Task: estimate the HSE12s result for α-plumbic oxide(010) surface [Pbcn, #60] (11.9 Å thick layer).
Answer: VBM depth below vacuum 8.71 eV

Task: estimate the HSEsol result for a freestanding sheet of boron monoselenide [P-3m1, #164] (2 monolayers) (remark: doubtful: the cell may not be fully relaxed).
Answer: VBM depth below vacuum 5.79 eV

Q: What does AM05 give for a freestanding sheet of SnZnSSe (remark: doubtful)?
A: The VBM depth below vacuum is 5.62 eV.

Task: estimate the SCAN+rVV10 result for the (100) surface of K3H2F [Immm] (9.7 Å film).
Answer: VBM depth below vacuum 3.72 eV

Q: What does PBEsol give for Pb5CdS6(10-10) surface [P-3m1, #164] (10.7 Å thick layer)?
A: The VBM depth below vacuum is 4.88 eV.

Q: What does rev-vdW-DF2 give for CdZn2S3(100) surface [Imm2, #44] (3.9 Å thick layer)?
A: The VBM depth below vacuum is 6.19 eV.

Q: What does vdW-DF2 give for In3AlN3P(11-20) surface [P3m1, #156] (3.5 Å thick layer)?
A: The VBM depth below vacuum is 5.40 eV.

Q: What does LDA give for a freestanding sheet of BiSb3S2Te4 [Pm, #6] (2 monolayers) (remark: doubtful)?
A: The VBM depth below vacuum is 4.94 eV.

Q: What does TASK give for a (001) thin film of Ba4PbAt4 (roughly 11 angstroms thick, using the ordered phase's crystallographic axes, outermost astatine atoms replaced by iodine)?
A: The VBM depth below vacuum is 2.62 eV.

Task: estimate the rMS-RPBEl result for H2InPO5(100) surface [P-1, #2] (10.4 Å thick layer).
Answer: VBM depth below vacuum 6.52 eV

Task: estimate the HSEsol result for a freestanding sheet of BiInSb2Se6 [Cm, #8] (layer number N = 1) (remark: doubtful).
Answer: VBM depth below vacuum 5.80 eV

Task: estimate the PBEsol result for the (100) surface of K2NaNbO4 [I-4] (5.7 Å film).
Answer: VBM depth below vacuum 4.72 eV

Task: estimate the HSE06 result for sodium trifluorocuprate(100) surface [Pnma, #62] (11.1 Å thick layer).
Answer: VBM depth below vacuum 8.44 eV

Q: What does PBEsol give for PdCrO4(110) surface [I4_1md, #109] (4.5 Å thick layer)?
A: The VBM depth below vacuum is 6.75 eV.

Task: estimate the HSEsol+SOC result for GaAlSb2(100) surface [Pmn2_1, #31] (8.7 Å thick layer).
Answer: VBM depth below vacuum 5.12 eV

Q: What does rev-vdW-DF2 give for the (11-20) surface of In3GaAs4 [P3m1] (10.5 Å film)?
A: The VBM depth below vacuum is 5.10 eV.

Q: What does LDA give for Cd2HgO3(010) surface [Imm2, #44] (16.2 Å thick layer)?
A: The VBM depth below vacuum is 5.94 eV.

Q: What does rev-vdW-DF2 give for a (11-20) film of PbSnTe2 (about 9 Å thick ({110} on the underlying cubic axes), with S for the outermost Te)?
A: The VBM depth below vacuum is 4.42 eV.

Task: estimate the TASK result for the (010) surface of Na5Cl4Br [C2/m] (8.0 Å film).
Answer: VBM depth below vacuum 6.54 eV

Task: estimate the r²SCAN result for CsYMnBr6(11-20) surface [P312, #149] (7.0 Å thick layer).
Answer: VBM depth below vacuum 7.04 eV

Task: estimate the r2SCAN+rVV10 result for the (10-10) surface of BaCuO2 [P3121] (6.5 Å film).
Answer: VBM depth below vacuum 2.85 eV

Task: estimate the rVV10 result for a freestanding sheet of H2HgNCl [Pmma, #51] (2 monolayers).
Answer: VBM depth below vacuum 7.82 eV

Q: What does r2SCAN+rVV10 give for β-cobalt(II) pyroarsenate(110) surface (5.0 Å thick layer)?
A: The VBM depth below vacuum is 6.36 eV.

Task: estimate the HISS+SOC result for Cs2AgCuBr6(100) surface [I4/mmm, #139] (3.7 Å thick layer).
Answer: VBM depth below vacuum 7.10 eV

Task: estimate the HSE06+D3 result for a freestanding sheet of AsSeCl [C2/m, #12] (3 monolayers).
Answer: VBM depth below vacuum 6.39 eV

Q: What does HSE06 give for chlorine at the bromine position (Cl_{Br}) (next to 1 Ca and 2 Pb) in a sheet of Ca2PbBr6 (sublattice concentration 1/18)?
A: The VBM depth below vacuum is 7.76 eV.

Task: estimate the LDA result for a freestanding sheet of lanthanum(III) iodide [Cmcm, #63] (3 monolayers).
Answer: VBM depth below vacuum 6.21 eV

Q: What does PBEsol give for the (010) surface of CsMgTlTe2 [C2/m] (7.0 Å film)?
A: The VBM depth below vacuum is 4.09 eV.

Q: What does SG4 give for Li2YO6I(11-20) surface [R-3, #148] (10.3 Å thick layer)?
A: The VBM depth below vacuum is 6.43 eV.

Task: estimate the PBEsol result for Fr2SnI4(001) surface [I4/mmm, #139] (9.6 Å thick layer).
Answer: VBM depth below vacuum 4.08 eV

Task: estimate the r2SCAN+D3(BJ) result for a freestanding sheet of Li2H6PtO6 [P-3, #147] (2 monolayers) (remark: doubtful: the cell isn't fully relaxed).
Answer: VBM depth below vacuum 4.79 eV

Q: What does r²SCAN give for SrHN(010) surface [Pnma, #62] (5.8 Å thick layer)?
A: The VBM depth below vacuum is 2.78 eV.